DFT results

When CsCeSn2Cl8 in P-1 is calculated with HSE06 hybrid DFT, the sizes of the largest moments within atomic spheres (Ce) is 0.98 μB.
We ran HSE06 hybrid DFT on CaCu3Fe2Sb2O12 in Pn-3 and found that its sizes of the largest moments within atomic spheres (Fe) is 4.07 μB and its sizes of the largest moments within atomic spheres (Cu) is 0.73 μB.
We ran HSE06 hybrid DFT on Magnéli phase V5O9 in P-1 and found that its sizes of the largest moments within atomic spheres (V) is 1.46 μB.
We ran HSE06 hybrid DFT on 3R-tantalum diselenide and found that its sizes of the largest moments within atomic spheres (Ta) is 0.44 μB.
When BaZnMoF7 in P21/c is calculated with HSE06 hybrid DFT, the sizes of the largest moments within atomic spheres (Mo) is 1.71 μB.
We ran HSE06 hybrid DFT on NiAlF5 in Immm and found that its sizes of the largest moments within atomic spheres (Ni) is 1.76 μB.
When Sr3TaO6 in P21/c is calculated with HSE06 hybrid DFT, the sizes of the largest moments within atomic spheres (O) is 0.26 μB.
We ran HSE06 hybrid DFT on Fe6OF11 in P1 and found that its sizes of the largest moments within atomic spheres (Fe) is 3.87 μB and its sizes of the largest moments within atomic spheres (O) is 0.24 μB.